Simulation summary

formula & space group & system & functional & remark & surface energy [J/m²] \\
\hline
CdTe & Pbca & (100) surface, 7.8 Å film & r2SCAN & - & 0.12 \\
CaSc$_4$Zn$_5$ & #123 & (101) face, 6.6 Å thick film & r2SCAN+D3(BJ) & - & 1.72 \\
CoPdZn$_2$ & #123 & (110) face, 8.2 Å thick film & PBEsol & - & 1.74 \\
Ca$_2$O$_2$Cl$_3$ & #12 & (010) face, 6.0 Å thick film & HSE06 & doubtful: it includes the strain energy of another functional's geometry & 0.39 \\
Sr$_2$MgZn & #123 & (110) face, 5.5 Å thick film & r2SCAN & - & 0.50 \\
Li2HgSiSe4 & I-42m & (100) surface, 11.4 Å film & SevenNet-0 (machine-learned potential) & - & 0.30 \\
CuInS$_2$ & #160 & (11$\bar{2}$0) face, 9.7 Å thick film & LDA & doubtful: it includes the strain energy of another functional's geometry & 0.54 \\
ZrRuFeSn & F-43m & (110) surface, 4.4 Å film & r2SCAN & - & 1.58 \\
WSTe & #216 & (001) face, 15.2 Å thick film & LDA & doubtful: it includes the strain energy of another functional's geometry & 0.69 \\
Pd4Au3Sn2 & C2/m & (100) surface, 8.4 Å film & r2SCAN & - & 1.18 \\
trigonal Cs$_{2}$I$_{6}$Th(10$\bar{1}$0) slab & P$\bar{3}$m1 & 7.2 Å thick & r2SCAN & - & 0.08 \\
Hf$_6$MoAl & #139 & (100) face, 11.3 Å thick film & MACE-MPA-0 (machine-learned potential) & - & 1.75 \\